First-principles data

compound & symmetry & case & theory & remark & result \\
\hline
PdPt & P-6m2 & point defect Pd$_{Pt}^{0}$, 36-site supercell & DFT (PBEsol) & - & density of states within about 0.4 eV of the Fermi level 1.731 states/eV per atom \\
Ba3Ca & Fm-3m & neutral Ca vacancy, 32-atom cell & HISS & - & density of states within about 0.4 eV of the Fermi level 1.316 states/eV per atom \\
In$_{3}$Pd$_{7}$ & C2/m & - & MS1 & - & density of states within about 0.4 eV of the Fermi level 0.372 states/eV per atom \\
In$_{2}$Ti$_{4}$C & I4$_{1}$/amd & - & DFT (LDA) & - & density of states within about 0.4 eV of the Fermi level 0.799 states/eV per atom \\
V5CuSi2 & P-4m2 & - & DFT (PBEsol) & doubtful: the average over energy may be far from the value at the Fermi level itself, and can even change the other way & density of states within about 0.4 eV of the Fermi level 0.831 states/eV per atom \\
Heusler Co$_{2}$MnGe & - & point defect Ta$_{Ge}$, dopant: Ta, 25% & HSE12 & - & density of states within about 0.4 eV of the Fermi level 0.304 states/eV per atom; spin polarisation near the Fermi level -23.67 %; net spin moment of the cell 27.74 μB; largest spin moment on one atom 4.016 μB \\
CuYAs$_{2}$ & C2/m & point defect Sb$_{As}$ (4-fold site), 1 of 16 replaced & hybrid DFT (HSE06) & doubtful: the cell isn't fully relaxed & density of states within about 0.4 eV of the Fermi level 0.122 states/eV per atom \\
CuFeGe$_{4}$ & Fmmm & - & DFT (r2SCAN) & - & density of states within about 0.4 eV of the Fermi level 0.357 states/eV per atom \\
Sn$_{4}$Si$_{3}$Ge$_{5}$ & Cm & point defect Ga$_{Sn}$ (site 2 of 4), dopant: Ga, 12.5% & hybrid DFT (HSE06) & - & density of states within about 0.4 eV of the Fermi level 0.110 states/eV per atom \\
SnZn$_{2}$Pt$_{9}$ & P4/mmm & point defect Al$_{Pt}$ (site 2 of 4), 1 of 18 replaced & rVV10 & - & density of states within about 0.4 eV of the Fermi level 0.563 states/eV per atom \\
epsilon-Fe$_{3}$Ge & - & point defect Pb$_{Ge}$, dopant: Pb, 25% & DFT (PBEsol) & - & density of states within about 0.4 eV of the Fermi level 0.810 states/eV per atom; spin polarisation near the Fermi level -26.02 %; net spin moment of the cell 25.4 μB; largest spin moment on one atom 2.182 μB \\
TiAl2 & I41/amd & Pd substituting for Al (next to 8 Al and 4 Ti), 1 in 16 & DFT (PBEsol) & - & density of states within about 0.4 eV of the Fermi level 0.486 states/eV per atom \\
Fe$_{9}$Nb$_{2}$Zr & R-3m & point defect V$_{Nb}^{0}$, 36-site supercell & DFT (PBEsol) & - & density of states within about 0.4 eV of the Fermi level 1.162 states/eV per atom; spin polarisation near the Fermi level -8.63 %; net spin moment of the cell 33.73 μB; largest spin moment on one atom 1.728 μB \\
La$_{4}$AsTe$_{3}$ & R-3m & point defect V$_{La}^{0}$ (next to 3 As and 3 Te), 32-site supercell & r²SCAN+SOC & - & density of states within about 0.4 eV of the Fermi level 0.510 states/eV per atom \\
SnCoHf$_{2}$ & P2$_{1}$/m & - & hybrid DFT (HSE06) & - & density of states within about 0.4 eV of the Fermi level 0.544 states/eV per atom \\
Ba5Pt2In & Fmmm & Ge substituting for In, 1 in 4 & optB88-vdW & - & density of states within about 0.4 eV of the Fermi level 0.705 states/eV per atom \\